Computed values

amorphous InGaZnO4 cooled from the melt at 3 K/ps, Zn atom (neighbours O at 1.95, 2.03, 2.04, 2.09 and 2.30 Å; nearest metal Zn at 2.76 Å; 5.06 Å from the defect) at an O vacancy holding one H (charge 0; as H on metal; the missing O was bonded to 1 In, 1 Ga and 1 Zn; nearest metals Ga at 2.0 Å, In at 2.0 Å, Zn at 2.1 Å, Zn at 2.8 Å and Ga at 3.0 Å)
functional: HSE06 on r2SCAN geometries
remark: not checked against measurements; a learned potential made the glass; it may ionize in a larger cell; the isotropic part lacks core polarization; this form is never the stable one in HSE06
A_iso(⁶⁷Zn): 27.6 MHz
smallest-magnitude principal value of the ⁶⁷Zn hyperfine tensor: 26.6 MHz
⁶⁷Zn HFC tensor principal value of intermediate magnitude: 27.0 MHz
⁶⁷Zn HFC tensor principal value of greatest magnitude: 29.1 MHz